Relaxed structures from a DFT study of a free-standing (001) film of 6 cation layers cut from polar orthorhombic (Pca21) ZrO2; polar axis c, 1×2 cell, with 2 × (OH⁻ added on the positive face and H⁺ added on the negative face), doped with 1 Zn for Zr and 1 O vacancy per 53 Å² cell

They can include metastable forms, forms that only their symmetry keeps from distorting, and reference structures, such as a clean host or a free molecule. Many lattices were held, and may come from another functional. Learned potentials proposed many of the starting structures, and made any amorphous part.

A film (4 H, 49 O, 1 Zn and 23 Zr atoms), relaxed in r2SCAN+rVV10:
77
Lattice="5.0622 0 0 0 10.5463 0 0 0 30.5" pbc="T T F"
H 1.514 1.959 6.988
O 2.13 1.315 7.368
O 2.689 4.192 7.439
H 3.447 4.815 7.403
O 4.656 6.034 8.078
O 0.587 8.661 8.155
O 0.258 3.247 8.291
O 4.385 0.599 8.632
Zr 3.531 2.467 8.679
Zr 1.158 4.952 8.741
Zr 1.153 10.502 8.757
Zr 4.06 7.763 8.893
O 2.358 6.546 9.751
O 2.764 9.227 9.771
O 2.17 1.326 9.991
O 2.665 3.879 9.99
O 0.372 4.666 10.688
O 4.716 7.254 10.684
O 0.432 9.874 10.716
O 4.527 2.101 10.786
Zr 3.706 0.243 11.124
Zr 3.613 5.394 11.216
Zr 1.492 8.116 11.16
Zr 1.291 2.798 11.296
O 2.334 6.662 12.416
O 2.81 9.286 12.415
O 2.312 1.363 12.488
O 2.705 4.031 12.511
O 4.69 0.652 13.094
O 4.632 5.911 13.117
O 0.466 8.524 13.099
O 0.393 3.307 13.197
Zr 3.707 2.414 13.739
Zr 3.774 7.749 13.731
Zr 1.359 10.349 13.722
Zr 1.307 5.116 13.763
O 2.362 1.202 15.003
O 2.736 3.867 15.025
O 2.344 6.506 14.984
O 2.793 9.124 15.057
O 4.724 1.943 15.603
O 4.745 7.16 15.591
O 0.398 9.834 15.55
O 0.393 4.62 15.69
Zr 3.651 5.416 16.193
Zr 3.734 0.148 16.28
Zr 1.382 2.791 16.304
Zr 1.371 8.063 16.286
O 2.475 1.472 17.489
O 2.893 4.079 17.574
O 2.491 6.676 17.607
O 2.718 9.361 17.76
O 0.297 8.525 17.94
O 4.869 0.729 18.003
O 0.5 3.408 18.171
Zr 3.851 2.438 18.715
Zr 1.236 10.253 18.948
Zr 1.568 5.108 19.014
O 4.869 6.144 19.137
Zr 3.69 7.899 19.068
O 2.539 1.167 19.957
O 2.959 3.74 20.067
O 4.828 9.348 20.142
O 2.572 6.461 20.258
O 2.379 9.159 20.582
O 5.012 1.578 20.682
O 0.624 4.296 20.847
Zr 4.061 5.411 21.244
Zr 1.706 2.578 21.286
Zr 3.716 0.106 21.427
Zn 0.91 8.37 21.604
O 4.885 6.929 22.044
O 2.44 1.198 22.559
O 2.95 4.107 22.557
O 0.138 9.956 22.737
H 0.85 10.543 23.041
H 3.005 4.027 23.512

A film (4 H, 49 O, 1 Zn and 23 Zr atoms), relaxed in r2SCAN+rVV10:
77
Lattice="5.0622 0 0 0 10.5463 0 0 0 30.9" pbc="T T F"
H 1.504 1.912 7.009
O 2.112 1.273 7.41
H 3.418 4.779 7.436
O 2.66 4.155 7.473
O 4.629 5.999 8.116
O 0.548 8.636 8.198
O 0.234 3.211 8.347
O 4.357 0.572 8.707
Zr 3.502 2.44 8.725
Zr 1.133 4.921 8.781
Zr 1.127 10.471 8.806
Zr 4.026 7.727 8.93
O 2.328 6.516 9.79
O 2.732 9.196 9.8
O 2.141 1.302 10.032
O 2.645 3.855 10.025
O 0.351 4.64 10.729
O 4.683 7.229 10.724
O 0.412 9.849 10.773
O 4.494 2.077 10.858
Zr 3.679 0.212 11.164
Zr 1.464 8.082 11.2
Zr 1.266 2.772 11.339
Zr 3.596 5.365 11.26
O 2.78 9.249 12.433
O 2.277 1.324 12.525
O 2.686 3.998 12.538
O 2.311 6.63 12.457
O 4.641 0.605 13.165
O 0.383 3.268 13.248
O 4.619 5.882 13.17
O 0.436 8.493 13.156
Zr 1.33 10.315 13.747
Zr 3.682 2.398 13.773
Zr 1.313 5.09 13.815
Zr 3.734 7.71 13.77
O 2.301 1.188 15.033
O 2.73 3.842 15.038
O 2.317 6.492 15.046
O 2.73 9.108 15.032
O 4.653 1.918 15.666
O 0.383 4.586 15.703
O 4.673 7.198 15.68
O 0.368 9.812 15.656
Zr 3.686 0.119 16.289
Zr 1.361 2.751 16.284
Zr 3.682 5.395 16.313
Zr 1.341 8.05 16.32
O 2.728 3.988 17.545
O 2.338 1.349 17.557
O 2.292 6.635 17.605
O 2.706 9.275 17.607
O 4.715 0.617 18.142
O 0.386 3.287 18.137
O 4.613 5.902 18.261
O 0.359 8.517 18.279
Zr 3.772 2.372 18.794
Zr 1.304 5.058 18.795
Zr 3.652 7.735 18.892
Zr 1.356 10.367 18.914
O 2.74 3.823 19.986
O 2.367 1.256 20.06
O 2.216 6.435 20.182
O 2.666 9.074 20.166
O 4.829 1.995 20.685
O 0.369 4.494 20.734
O 4.559 7.119 20.843
O 0.295 9.815 20.779
Zn 3.801 0.328 21.214
Zr 3.633 5.208 21.223
Zr 1.204 8.064 21.217
Zr 1.56 2.723 21.315
O 2.639 4.132 22.514
O 2.508 1.184 22.569
O 1.882 7.67 23.024
H 2.86 1.473 23.416
H 1.689 7.319 23.891

A film (4 H, 49 O, 1 Zn and 23 Zr atoms), relaxed in r2SCAN+rVV10:
77
Lattice="5.0622 0 0 0 10.5463 0 0 0 30.5" pbc="T T F"
H 1.549 1.969 7.023
O 2.162 1.326 7.41
H 3.476 4.827 7.438
O 2.718 4.203 7.473
O 4.685 6.048 8.119
O 0.605 8.683 8.194
O 0.289 3.258 8.34
O 4.413 0.618 8.695
Zr 3.558 2.485 8.722
Zr 1.189 4.968 8.779
Zr 1.182 10.518 8.802
Zr 4.083 7.777 8.931
O 2.384 6.564 9.786
O 2.787 9.244 9.8
O 2.199 1.346 10.033
O 2.7 3.9 10.025
O 0.406 4.684 10.724
O 4.738 7.278 10.726
O 0.464 9.894 10.767
O 4.552 2.119 10.853
Zr 3.735 0.258 11.165
Zr 1.519 8.131 11.199
Zr 1.322 2.819 11.336
Zr 3.65 5.412 11.256
O 2.363 6.676 12.449
O 2.834 9.3 12.431
O 2.334 1.372 12.529
O 2.741 4.045 12.54
O 4.7 0.649 13.173
O 0.433 3.314 13.235
O 4.675 5.93 13.156
O 0.497 8.55 13.165
Zr 3.737 2.445 13.776
Zr 1.359 5.131 13.811
Zr 3.792 7.757 13.759
Zr 1.397 10.37 13.756
O 2.365 1.239 15.045
O 2.777 3.882 15.047
O 2.373 6.539 15.027
O 2.799 9.155 15.029
O 4.728 1.958 15.65
O 0.424 4.622 15.692
O 4.737 7.249 15.652
O 0.458 9.872 15.698
Zr 3.777 0.18 16.287
Zr 1.409 2.813 16.3
Zr 3.717 5.444 16.313
Zr 1.407 8.071 16.307
O 2.419 1.397 17.56
O 2.734 4.055 17.572
O 2.335 6.686 17.574
O 2.803 9.309 17.594
O 4.765 0.67 18.185
O 0.38 3.308 18.16
O 4.683 5.993 18.157
O 0.418 8.622 18.348
Zr 1.306 5.083 18.808
Zr 1.48 10.438 18.768
Zr 3.786 2.427 18.931
Zr 3.73 7.735 18.906
O 2.235 1.293 20.061
O 2.672 3.887 20.051
O 2.294 6.456 20.056
O 2.626 9.17 20.234
O 4.672 7.164 20.732
O 4.689 1.89 20.753
O 0.242 4.523 20.787
Zn 3.632 0.265 21.32
Zr 1.441 2.812 21.33
Zr 1.363 7.905 21.331
Zr 3.439 5.352 21.462
O 0.238 9.742 21.755
H 0.839 10.424 22.134
O 2.165 1.043 22.56
O 2.551 3.964 22.571
O 2.425 6.878 22.553
H 2.396 1.221 23.477

A film (4 H, 49 O, 1 Zn and 23 Zr atoms), relaxed in r2SCAN+rVV10:
77
Lattice="5.0622 0 0 0 10.5463 0 0 0 30.9" pbc="T T F"
H 1.515 1.907 7.013
O 2.123 1.268 7.413
H 3.429 4.774 7.439
O 2.672 4.15 7.476
O 4.64 5.995 8.119
O 0.558 8.632 8.2
O 0.245 3.206 8.349
O 4.368 0.567 8.71
Zr 3.513 2.435 8.728
Zr 1.144 4.916 8.784
Zr 1.138 10.466 8.809
Zr 4.037 7.723 8.933
O 2.339 6.512 9.793
O 2.743 9.191 9.803
O 2.153 1.297 10.035
O 2.656 3.85 10.028
O 0.362 4.634 10.732
O 4.695 7.224 10.727
O 0.423 9.843 10.775
O 4.505 2.072 10.861
Zr 3.69 0.207 11.167
Zr 1.475 8.078 11.203
Zr 1.278 2.767 11.342
Zr 3.608 5.36 11.262
O 2.791 9.245 12.435
O 2.288 1.319 12.528
O 2.698 3.994 12.54
O 2.322 6.625 12.46
O 4.653 0.601 13.168
O 4.63 5.878 13.173
O 0.448 8.488 13.159
O 0.395 3.263 13.251
Zr 3.694 2.393 13.776
Zr 1.325 5.085 13.818
Zr 3.746 7.705 13.773
Zr 1.342 10.311 13.75
O 2.314 1.184 15.036
O 2.742 3.838 15.04
O 2.329 6.488 15.049
O 2.743 9.103 15.034
O 4.666 1.914 15.668
O 0.396 4.582 15.706
O 4.686 7.194 15.683
O 0.38 9.808 15.659
Zr 3.699 0.115 16.292
Zr 1.374 2.747 16.287
Zr 3.695 5.391 16.316
Zr 1.353 8.046 16.323
O 2.741 3.984 17.547
O 2.35 1.345 17.56
O 2.305 6.631 17.608
O 2.719 9.272 17.61
O 4.727 0.614 18.145
O 0.399 3.283 18.14
O 4.626 5.898 18.263
O 0.372 8.513 18.282
Zr 3.784 2.368 18.797
Zr 1.317 5.054 18.797
Zr 3.665 7.731 18.894
Zr 1.368 10.364 18.917
O 2.753 3.82 19.989
O 2.38 1.253 20.063
O 2.23 6.432 20.184
O 2.679 9.071 20.169
O 4.842 1.992 20.687
O 0.382 4.491 20.737
O 4.573 7.116 20.845
O 0.309 9.811 20.783
Zn 3.814 0.325 21.217
Zr 3.646 5.206 21.227
Zr 1.218 8.06 21.219
Zr 1.573 2.721 21.318
O 2.651 4.13 22.517
O 2.522 1.181 22.572
O 1.903 7.66 23.023
H 2.875 1.47 23.419
H 1.707 7.302 23.887

A film (4 H, 49 O, 1 Zn and 23 Zr atoms), relaxed in r2SCAN+rVV10:
77
Lattice="5.0622 0 0 0 10.5463 0 0 0 31" pbc="T T F"
H 1.507 1.917 7.019
O 2.116 1.277 7.415
H 3.424 4.781 7.44
O 2.666 4.158 7.477
O 4.636 6.002 8.12
O 0.553 8.639 8.2
O 0.239 3.213 8.349
O 4.363 0.574 8.711
Zr 3.508 2.441 8.729
Zr 1.139 4.923 8.785
Zr 1.133 10.473 8.81
Zr 4.032 7.73 8.935
O 2.334 6.518 9.796
O 2.737 9.198 9.804
O 2.147 1.303 10.037
O 2.65 3.856 10.03
O 0.357 4.641 10.733
O 4.69 7.23 10.728
O 0.417 9.849 10.776
O 4.5 2.078 10.862
Zr 3.685 0.214 11.168
Zr 1.471 8.084 11.205
Zr 1.273 2.773 11.344
Zr 3.603 5.367 11.264
O 2.787 9.251 12.437
O 2.284 1.326 12.529
O 2.693 4 12.542
O 2.317 6.631 12.463
O 4.649 0.607 13.169
O 4.626 5.884 13.174
O 0.443 8.495 13.161
O 0.39 3.27 13.252
Zr 3.689 2.399 13.777
Zr 1.32 5.091 13.82
Zr 3.742 7.711 13.775
Zr 1.337 10.317 13.752
O 2.309 1.189 15.037
O 2.737 3.844 15.042
O 2.738 9.109 15.036
O 2.324 6.493 15.053
O 4.661 1.919 15.67
O 0.389 4.588 15.708
O 4.681 7.199 15.685
O 0.376 9.813 15.662
Zr 3.694 0.12 16.292
Zr 1.368 2.754 16.289
Zr 3.69 5.397 16.321
Zr 1.348 8.05 16.326
O 2.735 3.99 17.549
O 2.345 1.35 17.559
O 2.299 6.637 17.616
O 2.714 9.276 17.61
O 4.72 0.62 18.145
O 0.394 3.29 18.142
O 4.619 5.903 18.269
O 0.364 8.517 18.284
Zr 3.779 2.375 18.797
Zr 1.313 5.062 18.804
Zr 3.658 7.734 18.905
Zr 1.364 10.369 18.907
O 2.747 3.827 19.988
O 2.366 1.26 20.058
O 2.218 6.438 20.203
O 2.673 9.085 20.172
O 4.828 1.995 20.69
O 0.379 4.492 20.737
O 0.297 9.818 20.772
O 4.556 7.119 20.852
Zn 3.797 0.327 21.204
Zr 3.645 5.202 21.231
Zr 1.2 8.083 21.225
Zr 1.566 2.723 21.316
O 2.653 4.115 22.514
O 2.512 1.179 22.576
O 1.773 7.747 23.066
H 2.895 1.514 23.392
H 1.893 7.988 23.981

A film (4 H, 49 O, 1 Zn and 23 Zr atoms), relaxed in r2SCAN+rVV10:
77
Lattice="5.0622 0 0 0 10.5463 0 0 0 30.5" pbc="T T F"
H 1.533 1.945 6.988
O 2.149 1.3 7.367
O 2.71 4.173 7.43
H 3.468 4.797 7.393
O 4.68 6.018 8.069
O 0.601 8.651 8.152
O 0.279 3.229 8.289
O 4.404 0.587 8.634
Zr 3.552 2.453 8.676
Zr 1.181 4.937 8.733
Zr 1.172 10.489 8.756
Zr 4.074 7.745 8.882
O 2.377 6.532 9.734
O 2.78 9.213 9.756
O 2.191 1.312 9.993
O 2.69 3.866 9.982
O 0.398 4.651 10.682
O 4.731 7.244 10.676
O 0.451 9.866 10.719
O 4.547 2.085 10.795
Zr 3.725 0.229 11.124
Zr 1.51 8.102 11.147
Zr 3.64 5.379 11.209
Zr 1.312 2.785 11.294
O 2.356 6.647 12.39
O 2.824 9.271 12.385
O 2.324 1.346 12.499
O 2.731 4.012 12.499
O 4.689 0.629 13.126
O 4.664 5.9 13.115
O 0.488 8.52 13.113
O 0.415 3.278 13.194
Zr 3.724 2.412 13.747
Zr 3.777 7.733 13.707
Zr 1.378 10.339 13.715
Zr 1.349 5.098 13.761
O 2.346 1.205 15.035
O 2.767 3.848 15.009
O 2.365 6.509 14.954
O 2.782 9.134 14.982
O 0.428 4.583 15.644
O 4.719 7.217 15.608
O 0.406 9.847 15.616
O 4.7 1.936 15.652
Zr 3.719 5.412 16.232
Zr 1.397 8.069 16.244
Zr 3.746 0.145 16.288
Zr 1.394 2.766 16.272
O 2.749 4.019 17.531
O 2.356 6.645 17.477
O 2.36 1.379 17.601
O 2.774 9.293 17.551
O 0.393 3.29 18.136
O 4.705 5.926 18.097
O 4.722 0.621 18.207
O 0.455 8.567 18.178
Zr 1.342 5.057 18.75
Zr 3.771 7.721 18.731
Zr 3.736 2.464 18.844
Zr 1.415 10.374 18.897
O 2.357 6.481 19.935
O 2.759 3.922 20.062
O 2.858 9.063 20.097
O 2.357 1.253 20.205
O 4.762 1.957 20.6
O 4.767 7.108 20.621
Zn 3.958 0.133 20.735
O 0.371 4.572 20.76
O 0.55 9.772 20.802
Zr 1.458 7.922 21.154
Zr 1.35 2.805 21.321
Zr 3.586 5.478 21.295
O 2.543 6.894 22.436
O 2.907 3.967 22.581
O 1.042 2.223 23.209
H 0.215 1.808 23.464
H 2.671 3.981 23.512

A film (4 H, 49 O, 1 Zn and 23 Zr atoms), relaxed in r2SCAN+rVV10:
77
Lattice="5.0622 0 0 0 10.5463 0 0 0 30.9" pbc="T T F"
H 2.067 1.855 7.009
H 3.295 5.163 7.592
O 2.333 1.529 7.876
O 2.585 4.57 7.887
O 0.097 9.419 8.028
O 4.894 6.518 8.112
O 0.042 3.657 8.197
Zr 1.164 0.128 9.07
Zr 3.535 2.925 9.109
Zr 0.949 5.164 9.098
Zr 4.234 8.023 9.214
O 4.746 1.323 9.759
O 2.629 9.398 9.912
O 2.65 6.76 10.093
O 2.354 4.066 10.374
O 2.307 1.473 10.454
O 0.114 9.403 10.6
O 4.897 4.026 10.748
O 0.126 6.776 10.665
Zr 3.764 0.343 11.414
Zr 1.559 8.149 11.438
Zr 3.617 5.474 11.538
Zr 1.375 2.791 11.907
O 0.348 0.917 12.5
O 2.852 9.424 12.611
O 2.573 4.234 12.814
O 2.419 6.818 12.753
O 2.826 1.521 12.937
O 0.443 8.707 13.206
O 4.749 6.026 13.255
O 0.371 3.388 13.575
Zr 3.858 7.824 14.027
Zr 1.497 10.505 13.962
Zr 1.31 5.187 14.178
Zn 3.774 2.674 14.293
O 2.773 9.206 15.248
O 2.421 6.597 15.306
O 2.26 1.216 15.415
O 2.727 3.973 15.381
O 0.3 9.881 15.615
O 4.828 7.182 15.747
O 4.703 1.962 15.973
O 0.39 4.663 16.058
Zr 1.384 8.154 16.505
Zr 3.754 0.233 16.554
Zr 1.371 2.825 16.572
Zr 3.675 5.495 16.611
O 2.361 1.484 17.889
O 2.741 4.107 17.898
O 2.326 6.781 17.856
O 2.7 9.4 17.942
O 0.238 8.681 18.124
O 4.75 0.799 18.373
O 0.363 3.385 18.518
O 4.656 6.104 18.522
Zr 3.717 2.498 19.107
Zr 1.308 5.194 19.077
Zr 1.322 10.43 19.094
Zr 3.747 7.875 19.241
O 2.336 1.27 20.399
O 2.648 3.889 20.352
O 2.229 6.489 20.4
O 4.959 9.544 20.374
O 2.447 9.204 20.709
O 4.776 1.746 21.12
O 4.587 7.107 21.107
O 0.168 4.451 21.158
Zr 3.779 0.096 21.671
Zr 1.463 2.839 21.65
Zr 3.428 5.355 21.655
Zr 0.946 8.258 21.804
O 2.312 1.16 22.93
O 2.498 4.071 22.881
O 4.921 9.503 22.917
O 2.254 6.995 22.957
H 2.384 1.284 23.88
H 2.165 6.787 23.891

A film (4 H, 49 O, 1 Zn and 23 Zr atoms), relaxed in r2SCAN+rVV10:
77
Lattice="5.0622 0 0 0 10.5463 0 0 0 30.5" pbc="T T F"
H 1.554 1.992 6.987
O 2.159 1.356 7.393
O 2.705 4.234 7.446
H 3.463 4.857 7.407
O 4.686 6.077 8.089
O 0.577 8.74 8.15
O 0.279 3.286 8.339
O 4.403 0.671 8.722
Zr 3.541 2.526 8.704
Zr 1.171 0.009 8.791
Zr 1.185 5 8.764
Zr 4.07 7.807 8.892
O 2.38 6.6 9.735
O 2.777 9.281 9.771
O 2.189 1.391 10.021
O 2.7 3.936 10.001
O 0.418 4.713 10.721
O 4.74 7.311 10.679
O 0.459 9.936 10.748
O 4.537 2.166 10.911
Zr 3.727 0.29 11.154
Zr 3.656 5.451 11.219
Zr 1.517 8.171 11.171
Zr 1.324 2.843 11.336
O 2.37 6.705 12.387
O 2.838 9.333 12.409
O 2.315 1.388 12.519
O 2.745 4.076 12.502
O 4.683 5.954 13.116
O 0.508 8.575 13.107
O 4.686 0.671 13.197
O 0.465 3.332 13.308
Zr 3.73 2.472 13.738
Zr 3.801 7.81 13.744
Zr 1.386 5.197 13.754
Zr 1.381 10.365 13.771
O 2.436 6.534 14.906
O 2.349 1.288 15.028
O 2.801 3.931 15
O 2.815 9.215 15.032
O 4.752 7.281 15.576
O 4.669 2.015 15.69
O 0.411 9.911 15.694
O 0.497 4.71 15.792
Zn 1.414 8.066 16.025
Zr 1.387 2.844 16.174
Zr 3.759 5.618 16.19
Zr 3.745 0.138 16.254
O 2.338 1.491 17.55
O 2.84 4.113 17.499
O 2.294 6.785 17.48
O 2.735 9.398 17.887
O 4.787 0.776 18.088
O 0.433 3.417 18.188
O 4.677 6.228 18.217
Zr 1.368 5.239 18.53
Zr 3.745 2.558 18.627
Zr 1.407 0.086 18.939
Zr 3.511 7.756 18.991
O 0.045 9.076 19.674
O 2.554 3.905 19.979
O 2.144 6.482 20.038
O 2.764 1.312 20.058
O 2.525 9.15 20.526
O 0.329 1.115 20.686
O 4.521 6.85 20.915
O 5.055 3.968 21.118
Zr 1.573 2.685 21.34
Zr 3.954 10.433 21.297
Zr 3.42 5.167 21.379
Zr 1.015 7.955 21.372
O 0.012 9.282 22.452
O 2.716 1.052 22.577
O 2.499 3.899 22.614
O 2.21 6.708 22.636
H 2.854 1.215 23.513
H 1.944 6.34 23.483

A film (4 H, 49 O, 1 Zn and 23 Zr atoms), relaxed in r2SCAN+rVV10:
77
Lattice="5.0622 0 0 0 10.5463 0 0 0 30.4" pbc="T T F"
H 1.616 1.914 6.991
O 2.214 1.287 7.423
H 3.498 4.799 7.424
O 2.741 4.176 7.467
O 4.731 6.021 8.114
O 0.585 8.712 8.154
O 0.317 3.227 8.376
Zr 3.574 2.481 8.732
O 4.447 0.635 8.82
Zr 1.226 4.946 8.795
Zr 1.215 10.498 8.832
Zr 4.108 7.749 8.919
O 2.42 6.549 9.757
O 2.81 9.226 9.779
O 2.753 3.887 10.026
O 2.231 1.351 10.051
O 0.468 4.658 10.745
O 4.784 7.264 10.706
O 0.512 9.88 10.791
O 4.58 2.121 11.021
Zr 3.78 0.239 11.175
Zr 3.706 5.398 11.25
Zr 1.566 8.115 11.21
Zr 1.381 2.797 11.379
O 2.422 6.648 12.412
O 2.898 9.278 12.411
O 2.371 1.32 12.541
O 2.798 4.025 12.531
O 4.743 5.894 13.126
O 0.58 8.527 13.169
O 4.743 0.594 13.287
O 0.54 3.278 13.359
Zr 3.802 2.415 13.761
Zr 1.439 5.152 13.794
Zr 3.861 7.747 13.775
Zr 1.476 10.321 13.803
O 2.483 6.495 14.927
O 2.41 1.263 15.032
O 2.873 3.891 15.025
O 2.922 9.2 15.009
O 4.793 7.215 15.596
O 4.747 1.958 15.721
O 0.551 4.661 15.845
O 0.566 9.876 15.906
Zn 1.464 8.01 16.07
Zr 1.459 2.803 16.204
Zr 3.786 5.543 16.231
Zr 3.83 0.11 16.262
O 2.4 1.419 17.529
O 2.829 4.027 17.537
O 2.301 6.705 17.47
O 2.862 9.304 17.728
O 4.64 6.105 18.234
O 4.722 0.71 18.254
O 0.405 3.344 18.285
Zr 1.354 5.186 18.553
Zr 1.449 10.447 18.699
Zr 3.722 2.495 18.773
Zr 3.552 7.721 18.921
O 0.306 8.757 19.22
O 2.557 3.952 20.021
O 2.083 6.521 20.014
O 2.204 1.31 20.065
O 2.588 9.294 20.389
O 4.639 1.803 20.804
O 4.354 7.099 20.936
O 0.022 4.452 21.093
Zr 0.941 8.113 21.164
Zr 1.319 2.916 21.3
Zr 3.564 0.267 21.421
Zr 3.297 5.347 21.398
O 0.023 9.692 22.025
O 2.382 4.038 22.61
O 2.069 6.936 22.584
O 2.306 1.317 22.721
H 2.642 1.905 23.409
H 1.69 6.553 23.381

A film (4 H, 49 O, 1 Zn and 23 Zr atoms), relaxed in r2SCAN+rVV10:
77
Lattice="5.0622 0 0 0 10.5463 0 0 0 30.5" pbc="T T F"
H 1.707 1.896 7.025
O 2.303 1.263 7.45
O 2.83 4.152 7.509
H 3.587 4.777 7.464
O 4.81 5.996 8.128
O 0.69 8.667 8.22
O 0.406 3.202 8.389
O 4.531 0.586 8.821
Zr 3.669 2.453 8.772
Zr 1.302 4.92 8.819
Zr 4.186 7.718 8.942
Zr 1.308 10.478 8.854
O 2.495 6.521 9.797
O 2.901 9.199 9.81
O 2.309 1.324 10.074
O 2.818 3.862 10.065
O 4.856 7.244 10.733
O 0.524 4.638 10.765
O 0.617 9.871 10.839
O 4.665 2.094 10.951
Zr 3.879 0.217 11.18
Zr 1.637 8.078 11.228
Zr 3.763 5.376 11.301
Zr 1.441 2.787 11.393
O 2.971 9.259 12.427
O 2.479 1.315 12.544
O 2.468 6.635 12.455
O 2.842 4.004 12.58
O 4.788 5.889 13.148
O 0.623 8.528 13.238
O 4.831 0.584 13.288
O 0.555 3.243 13.354
Zr 1.599 10.324 13.715
Zr 3.839 2.38 13.846
Zr 1.462 5.114 13.843
Zr 3.904 7.715 13.845
O 2.496 6.46 14.983
O 2.367 1.214 15.055
O 2.866 3.842 15.082
O 2.896 9.202 15.061
O 4.797 7.199 15.639
O 4.739 1.849 15.767
O 0.498 4.604 15.809
Zn 1.452 7.979 16.197
Zr 1.434 2.768 16.255
Zr 3.762 5.504 16.309
Zr 3.776 0.062 16.429
O 0.569 9.804 16.565
O 2.246 6.636 17.545
O 2.364 1.375 17.558
O 2.754 3.995 17.584
O 2.885 9.214 17.797
O 0.329 3.295 18.267
O 4.594 6.05 18.271
O 4.579 0.684 18.467
Zr 1.305 10.317 18.633
Zr 1.286 5.122 18.651
Zr 3.642 2.473 18.863
Zr 3.494 7.656 19.015
O 0.251 8.654 19.3
O 2.072 1.246 20.083
O 2.484 3.888 20.072
O 2.034 6.45 20.098
O 2.519 9.21 20.423
O 4.504 1.828 20.908
O 5.038 4.412 21.026
O 4.303 7.032 21.024
Zr 1.241 2.828 21.34
Zr 0.882 8.069 21.251
Zr 3.468 0.218 21.411
Zr 3.242 5.275 21.456
O 5 9.659 22.045
O 2.308 3.964 22.649
O 2.207 1.224 22.745
O 2.013 6.878 22.657
H 2.562 1.79 23.442
H 1.66 6.519 23.475

A film (4 H, 49 O, 1 Zn and 23 Zr atoms), relaxed in r2SCAN+rVV10:
77
Lattice="5.0622 0 0 0 10.5463 0 0 0 30.4" pbc="T T F"
H 1.052 1.836 6.993
O 1.59 1.351 7.631
H 2.795 5.019 7.64
O 2.04 4.404 7.702
O 4.713 9.052 8.127
O 4.623 3.462 8.468
O 4.194 6.28 8.584
Zr 2.859 2.653 8.831
Zr 0.571 10.517 9.028
Zr 0.559 5.061 9.137
O 3.932 1.006 9.326
Zr 3.654 8.015 9.482
O 2.106 9.337 9.935
O 1.882 6.654 10.126
O 1.615 1.459 10.342
O 2.185 3.939 10.275
O 4.727 9.566 10.727
O 4.895 4.539 11.049
O 4.306 7.134 11.229
Zr 3.123 0.341 11.317
Zr 3.074 5.47 11.455
Zr 1.044 8.145 11.747
Zr 0.946 2.898 11.849
O 4.279 1.847 11.993
O 2.431 9.433 12.585
O 2.485 4.048 12.827
O 1.949 6.586 12.836
O 1.969 1.359 12.934
O 0.144 8.766 13.418
O 0.19 3.504 13.76
Zr 3.524 2.411 14.067
Zn 3.693 7.881 14.246
Zr 1.285 10.295 14.291
Zr 1.273 5.198 14.387
O 4.553 0.724 14.508
O 4.59 6.184 14.613
O 2.78 3.936 15.36
O 2.765 9.2 15.362
O 2.249 1.329 15.491
O 2.292 6.622 15.601
O 0.409 9.553 16.142
O 0.557 4.649 16.386
Zr 3.855 0.164 16.6
Zr 3.826 5.536 16.614
O 4.694 2.089 16.735
Zr 1.552 2.848 16.806
Zr 1.572 8.035 16.854
O 4.821 7.262 17.479
O 3.094 4.02 17.903
O 2.487 1.304 18.016
O 2.719 9.202 18.06
O 2.484 6.517 18.242
O 4.966 0.346 18.538
O 0.826 3.291 18.795
Zr 4.135 2.314 18.922
Zr 3.913 7.636 19.41
Zr 1.672 0.02 19.526
Zr 1.826 4.944 19.513
O 0.07 5.991 19.843
O 3.355 3.707 20.374
O 0.376 8.807 20.36
O 3.221 1.187 20.481
O 2.886 9.147 20.616
O 2.823 6.428 20.9
O 0.715 1.065 21.096
O 1 4.027 21.399
Zr 2.342 2.551 21.835
Zr 4.41 5.115 21.787
Zr 4.311 10.218 21.809
Zr 1.6 7.99 22.016
O 0.309 6.623 22.683
O 3.433 3.799 22.93
O 0.768 9.55 22.894
O 2.988 0.838 23.033
O 3.332 8.535 23.047
H 2.304 0.249 23.407
H 4.028 7.929 23.352

A film (4 H, 49 O, 1 Zn and 23 Zr atoms), relaxed in r2SCAN+rVV10:
77
Lattice="5.0622 0 0 0 10.5463 0 0 0 30.5" pbc="T T F"
H 1.704 1.96 7.001
O 2.308 1.32 7.406
H 3.604 4.83 7.428
O 2.847 4.205 7.471
O 4.822 6.051 8.075
O 0.732 8.695 8.22
O 0.422 3.255 8.334
O 4.543 0.619 8.734
Zr 3.688 2.498 8.729
Zr 1.312 4.972 8.77
Zr 1.323 10.533 8.811
Zr 4.198 7.767 8.901
O 2.509 6.568 9.761
O 2.924 9.249 9.785
O 2.326 1.369 10.028
O 2.824 3.913 10.026
O 0.521 4.695 10.713
O 4.862 7.291 10.693
O 4.681 2.133 10.845
O 0.638 9.936 10.808
Zr 3.888 0.267 11.14
Zr 1.641 8.122 11.176
Zr 1.439 2.845 11.334
Zr 3.762 5.427 11.271
O 2.461 6.689 12.417
O 2.973 9.303 12.406
O 2.48 1.384 12.501
O 2.835 4.061 12.548
O 4.787 5.963 13.132
O 4.809 0.625 13.196
O 0.511 3.302 13.249
O 0.597 8.587 13.179
Zr 1.569 10.388 13.611
Zr 3.829 2.434 13.837
Zr 1.457 5.131 13.812
Zr 3.898 7.764 13.806
O 2.531 6.472 14.94
O 2.296 1.223 15.038
O 2.814 3.846 15.068
O 2.704 9.222 15.08
O 4.721 1.86 15.643
O 4.78 7.393 15.643
O 0.481 4.663 15.732
Zn 1.493 7.938 16.161
Zr 1.402 2.76 16.284
Zr 3.76 5.538 16.3
Zr 3.607 0.105 16.425
O 0.384 10.279 17.105
O 2.247 6.718 17.525
O 2.587 1.438 17.644
O 2.761 4.095 17.563
O 2.868 9.327 17.884
O 0.304 3.259 18.028
O 4.583 6.105 18.196
Zr 1.248 5.141 18.567
Zr 1.349 10.417 18.925
Zr 3.664 2.732 19.083
Zr 3.48 7.701 19.074
O 0.183 8.741 19.417
O 4.896 1.067 19.842
O 2.143 3.892 20.009
O 2.008 6.427 20.05
O 2.4 1.369 20.208
O 2.491 9.169 20.486
O 4.615 3.883 20.633
O 4.368 6.785 20.956
Zr 0.882 7.976 21.3
Zr 3.08 5.141 21.379
Zr 1.112 2.519 21.525
Zr 3.718 0.271 21.552
O 5.024 9.421 22.246
O 4.581 1.778 22.423
O 2.088 3.898 22.57
O 2.024 6.727 22.626
O 2.03 0.784 22.672
H 1.31 0.164 22.879
H 1.751 6.429 23.499
